We ran HSE06 on r2SCAN geometries on an O atom (bonded to 2 In and 2 Zn at 2.04 to 2.21 Å) in amorphous ternary oxide containing indium and zinc in a mole ratio of 1 to 2 (pristine, quenched model 4) (remark: such values missed their lab check; a learned potential made the glass) and found that its nuclear quadrupole coupling constant C_Q of ¹⁷O is 2.01 MHz.
We ran B3LYP-D4/C-PCM on the intermediate in the aqueous cleavage of the Si-O bond of SiF-O at a corner of the cube Si8O12, whose other corners bear H (a cluster model of SiO2) by F⁻ (3 further explicit waters, etchant at 1 mol/L, associative path; at this point: adduct) and found that its d(Si–O) for the bond to the leaving group is 1.658 Å.
When a single aluminum adatom at an A-type step, with its square microfacet, on Ti(0001) is calculated with transition-state theory on RPBE with PBEsol's prefactor (remark: the same calculation in r2SCAN+rVV10 missed its lab check on barriers), the downhill hop rate across the step edge, per path, 25 °C is 3.6e-06 s⁻¹, the downhill hop rate across the step edge, per path, 100 °C is 0.017 s⁻¹, the downhill hop rate across the step edge, per path, 250 °C is 270 s⁻¹ and the downhill hop rate across the step edge, per path, 400 °C is 57000 s⁻¹.
When a Ge vacancy near the SiO2/Si0.5Ge0.5(001) interface (Si0.5Ge0.5 strained to Si) (4.9 Å from interface 1 on the Si0.5Ge0.5 side, at a site with 2 Ge and 2 Si nearest neighbours) is calculated with HISS (remark: one site in one model; the defect moves or rebonds away from this site; its rebonding leaves an atom further out short of a bond; not converged with the cell's size; the same calculation in HSE06 missed its lab check), the Et − Ev (-1/-2), Si0.5Ge0.5 is 0.53 eV.
We ran DFT-HSE06 on N substituting for O in rutile SnO2 (spin state with total moment 0 μB for defect charge +5 and 1 μB for defect charge +4) (remark: it has rearranged away from the named sites; the same atoms are lower as another defect; an unsure charge correction; such energies were too low in their lab check) and found that its vertical emission energy for radiative capture of an electron by the defect in charge state +5 is 0.91 eV and its Franck-Condon photoionization energy for hole release from charge +5 is 1.95 eV.
We ran PBEsol ΔSCF on HSE06 geometries on a Si atom (bonded to 3 O at 1.61 to 1.63 Å and 1 Si at 2.34 Å; 4.0 Å from the defect's centre; 0.6 Å into the amorphous SiO2 from the interface) at a Si dangling bond (backed by three O) (charge 0; spin moment 1 μB; 1.2 Å into the amorphous SiO2 from the interface) in a stack of SiO2/Si(111) stack (structure 2) (remark: atoms' shifts narrowly missed their lab check; one small model of the interface; the mean of any spin-split line; the frozen core made Si's shifts 12% too large in test molecules; includes this model's interface dipole) and found that its ΔBE(Si 2p) vs. the interior mean of defect-free Si is 2.35 eV.
When Al(CH3)BrCl adsorbed on Al-terminated D023-ZrAl3(110) is calculated with detailed balance with unit sticking on r2SCAN+rVV10//rev-vdW-DF2 (remark: the same calculation in rev-vdW-DF2 missed its lab check on binding energies), the log10 k_des (s⁻¹) at 200 °C is -4.3, the log10 k_des (s⁻¹) at 300 °C is -0.6 and the log10 k_des (s⁻¹) at 400 °C is 2.0.
When a Ga atom (bonded to 5 O; 3.06 Å from the defect) at interstitial H (charge -1; as a hydroxyl; nearest metals Ga at 2.5 Å, Ga at 2.6 Å, Ga at 3.1 Å, Ga at 3.1 Å and Ga at 3.2 Å) in amorphous Ga2O3 (a-Ga2O3) is calculated with HSE06 on r2SCAN geometries (remark: such values missed their lab check; a learned potential made the glass; metals trap two of the electrons; includes a lasting rearrangement of the glass), the ⁷¹Ga QCC (C_Q) is -21.1 MHz.
We ran DFT-r2SCAN on an In atom (bonded to 6 O; 3.77 Å from the defect) at interstitial H (charge -1; as a hydroxyl; nearest metals In at 2.6 Å, In at 2.7 Å, In at 2.8 Å, Zn at 3.2 Å and In at 3.2 Å) in In-Ga-Zn oxide (amorphous, 4:1:1 metal atomic ratio) (remark: such values missed their lab check, which had only other elements; a learned potential made the glass; it may ionize in a larger cell; metals trap two of the electrons, and in HSE06 such forms are almost never as stable as charge +1) and found that its ¹¹⁵In C_Q is -158 MHz and its quadrupolar asymmetry parameter ηQ is 0.74.
We ran DFT-HSE06 on H in an interstitial position adjacent to Be substituting for Si in 4H-SiC (lowest formation energy configuration for each q) (remark: not checked against measurements) and found that its change in defect formation energy at -1.5% volumetric strain under hydrostatic deformation, charge state -1, Fermi level at the VBM is 59 meV, its change in defect formation energy at +1.5% volumetric strain under hydrostatic deformation, charge state -1, Fermi level at the VBM is -63 meV, its strain-induced shift in formation energy under -2% in-plane biaxial strain on (001), q = -1, EF = E_VBM is -106 meV, its strain-induced shift in formation energy under +2% in-plane biaxial strain on (001), q = -1, EF = E_VBM is -96 meV, its change in defect formation energy at -1% strain under uniaxial stress along [100] for charge state -1, most favorable orientation, Fermi level at the VBM is -72 meV and its change in defect formation energy at +1% strain under uniaxial stress along [100] for charge state -1, most favorable orientation, Fermi level at the VBM is -37 meV.
When an I atom (bonded to Si) of intact adsorbed SiH2I2 on amorphous Al2O3 with 7.2 F per nm² (coverage 0.90 per nm²) is calculated with PBEsol ΔSCF on r2SCAN+rVV10 geometries (remark: its lab check passed, but had no case like this; one small patch, and a learned potential made the glass; the surface is metastable, as it has a lower form), the I 3d5/2 core ionization energy (relative to the vacuum level of the surface with no adsorbate, calibrated using one experimental peak) is 626.69 eV.
We ran RPBE on V_O near the orthorhombic HfO2(100)/amorphous SiO2 interface (3.0 Å into the orthorhombic HfO2 from interface 1, total charge 0, reaction: among the atoms of the O vacancy + H2, a step that breaks Hf-H and forms Hf-H and Hf-H) (remark: one path at one site in one model; a more direct path may be much lower; a doubtful saddle; no saddle lies above both ends; not checked against measurements) and found that its Ea,rev is 0.44 eV.